Calculations on monoclinic LiSi<sub>2</sub>P<sub>5</sub> [#11] with r²SCAN+rVV10 yield a magnetic moment per atom of 0.00 μB/atom.

Calculations on Sn2P2BrCl [P21] with r²SCAN+rVV10 yield a magnetic moment per atom of 0.00 μB/atom.

Calculations on rhombohedral ScCl<sub>3</sub> [#148] with r2SCAN yield a magnetic moment per atom of 0.00 μB/atom.

Calculations on orthorhombic Pa<sub>3</sub>Ru<sub>6</sub>Ga<sub>5</sub> [#71] with r2SCAN (remark: the magnetic order is undecided) yield a magnetic moment per atom of 0.05 μB/atom.

Calculations on cubic MoSi [#198] with r2SCAN yield a magnetic moment per atom of 0.00 μB/atom.

Calculations on hexagonal RuSb [#191] with r2SCAN (remark: the magnetic order is undecided) yield a magnetic moment per atom of 0.06 μB/atom.

With r2SCAN, we obtain for orthorhombic LaPtGe<sub>2</sub> [#63] a magnetic moment per atom of 0.00 μB/atom.

With r²SCAN+rVV10, we obtain for hexagonal Ba<sub>2</sub>NI [#194] a magnetic moment per atom of 0.00 μB/atom.